Within r2SCAN, baddeleyite titanium(IV) oxide (strained +1.5% in shear between [001] and [010]) is found to have a mean nearest-neighbour distance of 1.917 angstrom, a shortest Ti–neighbor distance in the first coordination shell of 1.876 angstrom and a first-shell Ti bond distance (max.) of 2.223 angstrom.
Within PBE, In₃Al₄P₅As₂ (Cm, no. 8) (strained +3.6% in shear between [001] and [010]) is found to have a mean nearest-neighbour distance of 2.440 angstrom, a shortest Al–neighbor distance in the first coordination shell of 2.384 angstrom and a first-shell Al bond distance (max.) of 2.480 angstrom.
Within PBE, Sc₂YLuO₆ (Pm, no. 6) (remark: doubtful) is found to have a mean nearest-neighbour distance of 2.100 angstrom, an a-axis length of 6.130 angstrom and a c lattice constant of 6.571 angstrom.
Within PBEsol, LuV (R3̄m, no. 166) (constrained to the ScV lattice) (remark: doubtful) is found to have a mean nearest-neighbour distance of 2.897 angstrom and an average nearest-neighbor distance at the 12-coordinate Lu site of 2.901 angstrom.
Within PBEsol, CuInF₄ (C2/m, no. 12) (-2.4% biaxial (001) strain at constant perpendicular cell length) is found to have a mean nearest-neighbour distance of 2.048 angstrom, a shortest In–neighbor distance in the first coordination shell of 2.062 angstrom and a first-shell In bond distance (max.) of 2.149 angstrom.
Nb2AsP (Imm2) (+4.5% shear strain between [010] and [100]) was studied in PBEsol, where its mean nearest-neighbour distance equals 2.512 angstrom, its shortest As–neighbor distance in the first coordination shell equals 2.540 angstrom and its first-shell As bond distance (max.) equals 2.639 angstrom.
Within PBE, MoW₃ (P2/m, no. 10) (constrained to the TaW₃ lattice) is found to have a mean nearest-neighbour distance of 2.776 angstrom and an average nearest-neighbor distance at the 8-coordinate Mo site of 2.781 angstrom.
TaMoSe₄ (Pmmn, no. 59) (+3% biaxial (010) strain at constant perpendicular cell length) was studied in PBE+D3(BJ), where its mean nearest-neighbour distance equals 2.572 angstrom, its shortest Mo–neighbor distance in the first coordination shell equals 2.567 angstrom and its first-shell Mo bond distance (max.) equals 2.568 angstrom.
GeSi₇ (R3, no. 146) (strained +1.12% in shear between [11̄00] and [0001]) was studied in PBEsol, where its mean nearest-neighbour distance equals 2.353 angstrom, its shortest Ge–neighbor distance in the first coordination shell equals 2.405 angstrom and its first-shell Ge bond distance (max.) equals 2.427 angstrom.
Within PBE, Ge₅C₃ (P4̄3m, no. 215) (constrained to the Si₅C₃ lattice) is found to have a mean nearest-neighbour distance of 1.998 angstrom and an average nearest-neighbor distance at the 4-coordinate Ge site of 2.058 angstrom.
Within PBE, CoZnO₂ (P1, no. 1) (constrained to the MnZnO₂ lattice) is found to have a mean nearest-neighbour distance of 2.002 angstrom and an average nearest-neighbor distance at the 4-coordinate Co site of 2.010 angstrom.
Within PBEsol, Cd4TeSe3 (P-43m) (on the lattice of Hg4TeSe3) is found to have a mean nearest-neighbour distance of 2.688 angstrom and an average nearest-neighbor distance at the 4-coordinate Cd site of 2.703 angstrom.
Within PBEsol, a sheet of PtS2 is found to have a mean nearest-neighbour distance of 2.378 angstrom, a z_max − z_min of the atomic positions of 2.442 angstrom, an a-axis length of 3.534 angstrom and an average nearest-neighbor distance at the 6-coordinate Pt site of 2.378 angstrom.
W3MoS8 (P-6m2) (+1.2% shear strain between [0001] and [11-20]) was studied in rVV10, where its mean nearest-neighbour distance equals 2.439 angstrom, its shortest Mo–neighbor distance in the first coordination shell equals 2.435 angstrom and its first-shell Mo bond distance (max.) equals 2.436 angstrom.
strontium lanthanum gallate (I4mm, no. 107) (uniaxially strained by +2% along [110], zero transverse strain) was studied in PBEsol, where its mean nearest-neighbour distance equals 2.112 angstrom, its shortest Sr–neighbor distance in the first coordination shell equals 2.414 angstrom and its first-shell Sr bond distance (max.) equals 2.791 angstrom.
Al₄P₃ (R3̄m, no. 166) (constrained to the Sn₄P₃ lattice) was studied in rev-vdW-DF2, where its mean nearest-neighbour distance equals 2.462 angstrom and its average distance from the Al site to its first coordination shell equals 2.647 angstrom.